Computed values

| crystal | functional | remark | valence offset (film less substrate) [eV] | conduction offset (film less substrate) [eV] |
|---|---|---|---|---|
| I-42d AgAlSe2(101) on I-42d MgSiAs2(101), fit 2 | HSE06 | this method missed its lab check | -0.06 | 0.50 |